Simulation summary

SrIn3Ga [I4mm, tetragonal]; r2SCAN; unscreened plasma energy of the conduction electrons 4.30 eV; smallest principal Drude plasma energy ħω_p 2.82 eV; lowest plasmon frequency 11.32 eV; −Re(ε)/Im(ε) at a wavelength of 633 nm 0.02; α_s (opaque sample) 36 %; luminous transmittance of a 10 nm thick film 14 %